Calculated properties

Within ωB97M-V//ωB97X-D3(BJ), gaseous Ir(C2H4)2 (name: bis(ethylene)iridium) (remark: not checked against measurements; unsure, as CCSD(T) disagrees; includes a large, rough spin-orbit shift) is found to have a vertical electron affinity of 0.57 eV. Within r2SCAN + T-matrix and Boltzmann transport, La on C's site in C (Fd-3m) (charge -1, no free-carrier scattering, 1e20 defects/cm³) (remark: this method missed its lab check on dopants that give free carriers) is found to have a lattice thermal conductivity κ_L at 200 K of 455 W/mK, a lattice thermal conductivity κ_L at 400 K of 359 W/mK and a lattice thermal conductivity κ_L at 600 K of 334 W/mK. Within PBE0-D3(BJ) on r2SCAN+rVV10 geometries, the reaction P-O + H2 → P-H + H-O of one molecule with one P-O bond in phosphorus-doped oxide (PSG) with 1 P per 8 Si (Si₃₂P₄O₇₄ cell) (at a representative 1.57 Å P–O bond, attacked P coordinated by 4 O, leaving O by 1 P and 1 Si, P–O–Si angle 153°) (remark: the glass is a bond-switching model) is found to have a calculated supercell bandgap at the Γ point prior to insertion of the molecule of 7.85 eV, a calculated E_g(Γ) of the cell in the reactant complex of 7.91 eV and a calculated E_g(Γ) of the product cell of 7.96 eV. Within detailed balance with unit sticking on optB88-vdW//rev-vdW-DF2, adsorbed MoOCl₃ on Mo(110) (remark: the same calculation in rev-vdW-DF2 missed its lab check on binding energies; some starts fell apart, so it may be short-lived) is found to have a log10 of the thermal desorption rate constant k_des in s⁻¹ at 200 °C of -36.2, a log10 of the thermal desorption rate constant k_des in s⁻¹ at 300 °C of -26.6 and a log10 of the thermal desorption rate constant k_des in s⁻¹ at 400 °C of -19.8. A surface Ru atom (bonded to 3 H and 9 Ru, and to Zr of the adsorbate; level with the adsorbate-free surface's top heavy atom) beside intact adsorbed Zr(NMe2)4 on Ru(0001), with a full layer of H in fcc hollows (coverage 0.99 per nm²) was studied in r2SCAN on r2SCAN+rVV10 geometries (remark: partly dissociated, with a bond stretched by over 18%; a bond of the surface opens), where its initial-state Bader charge of Ru (no core hole) equals 0.18 e and its final-state Bader charge of Ru, including the core-hole charge equals -0.13 e. the aqueous equilibrium [Ni(C3H4N2)(H2O)5]²⁺ + C3H4N2 ⇌ [Ni(C3H4N2)2(H2O)4]²⁺ + H2O (ligand, in any protonation state: pyrazole) was studied in r2SCAN-D4/SMD//B3LYP-D4 with no outer waters (remark: the same calculation in ωB97M-V/SMD missed its lab check; the method's mean absolute error on like measurements is 8.8 log units), where its common logarithm of the equilibrium binding constant at 25 °C equals 2.7. Within DFT (LDA), polar orthorhombic (Pca21) Hf0.5Zr0.5O2 with Be on 6.25% of the cation sites and compensating vacancies on 3.12% of the O sites (stress-free, one quasi-random Hf15Zr15Be2O62 cell) (remark: not checked against measurements) is found to have a bulk modulus (Voigt–Reuss–Hill average) of 215 GPa and an arithmetic mean of the Voigt and Reuss shear moduli of 93 GPa. Within B2GP-PLYP-D3(BJ)//ωB97X-D3(BJ), the loss of I⁻ from SnClI on gas-phase electron attachment to leave neutral SnCl (remark: not checked against measurements) is found to have a thermodynamic energy threshold E_thr at 0 K of -0.14 eV. A Ga atom (neighbours O at 1.86, 1.86 and 1.87 Å; H at 1.54 Å; nearest metal Zn at 2.85 Å; 1.54 Å from the defect) at an O vacancy holding one H (charge -1; as H on metal; the missing O was bonded to 2 Ga and 1 Zn; nearest metals Ga at 1.6 Å, Zn at 1.7 Å, Ga at 2.1 Å, Ga at 3.1 Å and Zn at 3.5 Å) in amorphous InGaZnO4 (cooled at 3 K/ps) was studied in HSE06 on r2SCAN geometries (remark: such values missed their lab check; a learned potential made the glass; it may ionize in a larger cell; metals trap two of the electrons, and in HSE06 such forms are almost never as stable as charge +1), where its quadrupole interaction constant C_Q of the ⁷¹Ga nucleus equals -22.7 MHz and its η_Q equals 0.54. One impact of a neutral 14.3 eV Xe atom on Pt(111) without adsorbates (incident axis tilted 45° from the surface normal, two top-layer Pt atoms 0.94 and 1.90 Å off axis, slab T = 0 K, at the time step of largest force on the projectile) was studied in r2SCAN+rVV10 on r2SCAN geometries (remark: not checked against measurements; one trajectory, not a mean), where its E_pot relative to the resting slab plus the isolated projectile equals 4.75 eV. *Mo(NH₂)F₂ → *Mo(HF)(NH)F on β-Mo₂N(001) (Mo/N termination) was studied in harmonic transition-state theory on RPBE//rev-vdW-DF2, where its log10 of the forward rate coefficient in s⁻¹ at 200 °C equals -0.5, its log10 of the forward rate coefficient in s⁻¹ at 300 °C equals 1.9, its log10 of the forward rate coefficient in s⁻¹ at 400 °C equals 3.7 and its base-10 logarithm of the reverse reaction rate constant in s⁻¹ at 300 °C equals 11.1. Within DFT-PBEsol, wurtzite AlN containing 33.3 at.% antimony relative to total cations (fully relaxed, single Al₃₂Sb₁₆N₄₈ SQS) (remark: not checked against measurements) is found to have a lattice constant a of 3.276 Å and a lattice parameter c of 5.338 Å. Within HSE06-D3(BJ)//r2SCAN+rVV10, the reaction Hf(NEtMe)4 → Hf(NEtMe)3* + NEtMe* (dissociative adsorption) on bare α-quartz SiO2(0001), closed by siloxane bridges (1.44 nm² surface cell) (remark: not checked against measurements) is found to have a pre-reaction adsorption energy, negative when bound of -0.94 eV and an E(product, best site found) − E(separated reactants) of 2.05 eV. Within PBE0-D3(BJ), the gas-phase reaction VCl3(hmds) → VCl3 + hmds (hmds: bis(trimethylsilyl)amido) (remark: not checked against measurements) is found to have a bond-breaking enthalpy at 298 K of 304.6 kJ mol⁻¹ and a reaction entropy ΔS_r (298 K, 1 bar) of 217 J/(mol K). Within r2SCAN on r2SCAN+rVV10 geometries, a C atom (bonded to 3 H and Si; one of 8 alike) of gaseous octamethylcyclotetrasiloxane (OMCTS) (isolated gas-phase molecule) is found to have an initial-state Bader charge of C (no core hole) of -0.78 e and a final-state Bader charge of C, including the core-hole charge of -1.41 e. Al_In in bixbyite indium(III) oxide (Ia3̄) (In position of site symmetry S₆, defect charge +2, defect density 1E20/cm³, electron-phonon scattering not included) was studied in HSE06 (partly with r2SCAN force constants) + T-matrix and Boltzmann transport (remark: the same calculation in r2SCAN missed its lab check on dopants that give free carriers; the defect's scattering is probably a little low; rough, as an atom is too loosely held to be harmonic), where its κ_ph at 300 K for a 20 nm phonon-boundary scattering length equals 3.10 W/mK, its κ_ph at 300 K for a 100 nm phonon-boundary scattering length equals 4.31 W/mK and its κ_ph at 300 K for a 1000 nm phonon-boundary scattering length equals 5.86 W/mK.